Simulation summary

compound, space group, method, remark, lowest zone-center optical phonon frequency (negative if imaginary) [cm-1]
Nb₃MoRu₂, P4/mmm, DFT-PBEsol, -, 90.52
SrCaGe, P4/nmm, DFT-PBEsol, -, 48.60
Cu₂ZnSiSSe₃, Cm, PET-OMat-S (machine-learned potential), -, 63.52
Sc₅Ag₄Al, P4/mmm, PET-MAD-S 1.6 (machine-learned potential), -, 56.06
AgZnGaS3, Cm, DFT-PBEsol, -, 45.88
TaMoReS₆, Cm, PET-OMAD-S+D3(BJ) (machine-learned potential), -, 106.5
ZrAuCu, P-6m2, DFT-PBEsol, -, 92.34
Sc₂N, I4₁/amd, PET-OMAD-S (machine-learned potential), -, 173.3
CoPt₅Cu₄, P4/mmm, MACE-MPA-0 (machine-learned potential), -, 41.56
MnPt₂Cu₆, C2/m, SevenNet-0 (machine-learned potential), not the ground state, 82.08
GaTeSiAs, P3m1, rev-vdW-DF2, -, 59.85
NaFeH₃, P6₃/mmc, DFT-PBEsol, -, 77.98